Computed values

GaIr2Ca8 in C2/m / r²SCAN / resistivity times mean free path along worst axis: 29.4 ×10⁻¹⁶ Ω m²
GeAsS in Pnna / r²SCAN+rVV10 / hole mass (along b): 1.0 m_e / hole mass (along c): 1.2 m_e / hole mass (along a): 1.6 m_e
MgNa3Rb3Br8 in R-3m / r²SCAN+rVV10 / calculated band gap: 4.64 eV
EuSmLiS3 in C2/m / HSE (remark: 4f levels left out) / calculated band gap: 0.77 eV
Pb3Gd in Pm-3m / r²SCAN / mean interband ε2 from 800 to 2500 nm: 47
Cu2PdMg4 in R-3m / r²SCAN / nearest neighbours (Mg–Cu): 2.64 Å / nearest neighbours (Mg–Pd): 2.74 Å
EuYAgTe3 in Cmcm / r²SCAN+rVV10 / energy of formation: -1.39 eV/atom
TaV2Al4 in I4/mmm / r²SCAN (remark: metallic, and in good metals electrons carry most of the heat) / bulk over shear modulus: 1.36 / longitudinal sound speed: 6.70 km/s / transverse sound speed: 4.08 km/s / mean sound speed: 4.51 km/s / Debye temperature: 542 K / minimum lattice thermal conductivity: 1.3 W/(m K)
Sn3RhLa3Ge2 in P-62m / r²SCAN / reflectance (450 nm): 52 % / reflectance (550 nm): 53 % / reflectance (633 nm): 49 % / reflectance (650 nm): 49 %
ZnAuCuMn in F-43m / r²SCAN / energy of formation: -0.17 eV/atom
ThNi2P2 in Pnma / r²SCAN / states at the Fermi level per eV per atom of its element (Th 6d): 0.27 / states at the Fermi level per eV per atom of its element (Th 5f): 0.29 / states at the Fermi level per eV per atom of its element (Ni 3d): 0.53 / states at the Fermi level per eV per atom of its element (P 3p): 0.32
SnIr2La2 in C2/c / r²SCAN / plasma frequency: 2.15 eV / rms Fermi velocity: 2.79 ×10⁵ m/s / resistivity times mean free path: 32.2 ×10⁻¹⁶ Ω m² / lowest plasma frequency: 1.80 eV / highest plasma frequency: 2.56 eV / resistivity times mean free path along best axis: 23.9 ×10⁻¹⁶ Ω m²
La2MgZn4Al3 in P-4m2 / r²SCAN / volume: 20.6 Å³/atom
Ni7Zn6Ge2 in Fd-3m / r²SCAN / electrons per atom (filled shells, Ge 4p): 3.5 / band centre from the Fermi level (filled shells, Ge 4p): -4.20 eV
Be2Sm2GeO7 in P-421m / r²SCAN shifted to the HSE06 gap (remark: 4f levels left out) / onset of direct absorption at 1 per μm: 6.36 eV / calculated onset above band gap: 0.04 eV / onset of direct absorption at 10 per μm: 7.01 eV / direct absorption at 589 nm: 0.00 per μm / efficiency of an ideal solar cell 0.5 μm thick by direct absorption: 0.0 %
MoKCsBr6 in P312 / r²SCAN+U+rVV10 / largest spin moment within a sphere: 1.63 μB